Computed values

formula; space group; case; theory; remark; work function [eV]
BaCa; P4/nmm; (110) surface, 9.9 Å film; r²SCAN; -; 2.5
Cu4 Ni1 Pd1; -; (110) slab, about 9 Å thick, with gold in place of the outermost copper; HSE; -; 5.1
Al2 Hf3; -; (100) slab, about 11 Å thick, with gallium in place of the outermost aluminum; r²SCAN; -; 3.8
Sb3 Sn1; R3̄m; (0001) slab, 11.0 Å thick film; r²SCAN+SOC; -; 4.6
RuPdO4; -; (010) film, about 10 Å thick ({110} on the underlying tetragonal axes), with S for the outermost O; rMS-RPBEl; -; 5.7
Ni2 Sc2 Zn1; -; (010) slab, film thickness ~8 Å, plane indexed on the ordered lattice; GGA-PBEsol; -; 4.0
Co5 Cr1; -; (100) slab, slab thickness ca. 7 Å, Miller indices {110} in the underlying cubic lattice, Mn substitution at the outermost Co positions; LDA; doubtful; 3.7
Pd1 Pt1 Zn4; C2/m; (100) slab, 12.2 Å thick film; r²SCAN+SOC; -; 3.9
Ag2 Ba4 N1; -; (010) slab, thickness ≈ 12 Å, indices referred to the ordered cell, Ca substituted for the outermost Ba; HSE; -; 2.5
Ca1 Ir1 P1; I4₁md; (100) slab, 8.3 Å thick film; r²SCAN; -; 3.3
Ba1 Ga1 Pt1; P4/nmm; (100) slab, 9.3 Å thick film; rev-vdW-DF2; -; 3.0
SiTe; -; Al substituting for Si in a sheet, 1 in 18; GGA-PBEsol; doubtful; 4.5